Simulation summary

Ag14Sb12O37 in No. 146 was studied in DFT-LDA, where its V/N equals 12.9 Å³/atom.
MgCd2ZnTe4 in P-4m2 was studied in r2SCAN meta-GGA, where its formation energy equals -0.68 eV/atom.